PBEsol Born-Oppenheimer dynamics predicts that the Tl PKA in GaAs (ε = −0.95%) has a threshold energy for atomic displacement of 8.59 eV.

VASP (LDA) gives the In PKA in AlAs (ε = +1.5%) a threshold energy for atomic displacement of 10.4 eV and an activation energy Ea for return to the lattice site of 0.340 eV.

VASP (LDA) gives Zn knocked out of GaP at −2.5% strain a threshold energy for atomic displacement of 7.41 eV, a min. incident e⁻ energy for displacement of 187 keV, a Frenkel-pair formation energy EFP of 4.18 eV and an activation energy Ea for return to the lattice site of 0.363 eV.

VASP (LDA) gives the Cd PKA in GaP (ε = +0.7%) a threshold energy for atomic displacement of 9.11 eV, a min. incident e⁻ energy for displacement of 348 keV, a Frenkel-pair formation energy EFP of 4.51 eV and an activation energy Ea for return to the lattice site of 0.291 eV.